With harmonic transition-state theory on rev-vdW-DF2, we obtain for the reaction Ru(EtCp)(dmpd)* → Ru(EtCp)* + dmpd* on Ru(0001) precovered with 0.6 (EtCp) per nm² (1.59 nm² cell, dmpd: 2,4-dimethylpentadienyl) (remark: this method missed its lab check on clean surfaces' barriers; any barrier to entering the layer is left out; only an estimate, as no saddle converged; may be too fast, as any rise to the separated fragments isn't counted) a base-10 logarithm of the reaction probability per incident gas molecule at 300 °C, if not blocked by the layer of 0.0.